First-principles data

With HSE06, we obtain for CsI2 (C2/m) (biaxially strained by -1% in the (100) plane) a theoretical direct band gap of 2.333 eV.

Calculations on Pb6SSe5 (C2/m) (biaxially strained by +1% in the (100) plane) with GFN1-xTB (tight binding) yield a V/N of 25.6 A^3/atom.

With HLE16, we obtain for Al5P3Se3 (Pmm2) an effective mass of electrons of 0.55 mₑ.

With MS1, we obtain for AlFeMnMo (P4mm) (biaxially strained by +2.4% in the (100) plane) a V/N of 12.9 A^3/atom.

With r²SCAN, we obtain for NbTi3C3N (Amm2) an electrical resistivity at 300 K of 18.3 micro-ohm cm.

With r²SCAN, we obtain for Co2FeAl (Fm-3m) (+1.5% uniaxial strain along [111]) a lowest q = 0 optical phonon frequency ν_opt (minus sign if imaginary) of 240.7 cm-1.

Calculations on 4H-ZnS (P63mc) (+3.6% biaxial strain in the (0001) plane, other dimensions held) with LDA yield an E(ε) − E(0) of 27.78 meV atom⁻¹ and a mean in-plane stress σ∥ (positive = tensile) of 6.030 GPa.

Calculations on YLa3C8 (Immm) with r²SCAN yield a V/N of 16.4 A^3/atom.

With r²SCAN, we obtain for InBPAs (Pmm2) a mass density of 5.050 g cm⁻³, a ⟨dNN⟩ of 2.214 angstrom, a unit-cell edge length a of 3.624 angstrom, a b-axis length of 3.707 angstrom, a cell length c of 5.666 angstrom and an average distance from the B site to its 4 nearest neighbors of 2.132 angstrom.

With PBEsol, we obtain for Ga3Rh2Ru (P4/mmm) a V/N of 13.4 A^3/atom.

Calculations on ZnSr2As2 (P3m1) with LDA (remark: doubtful: it includes the strain energy of another functional's geometry) yield an E_f of -0.84 eV/atom.

Calculations on GaBNP (Pmc21) with LAK yield a theoretical direct band gap of 1.059 eV.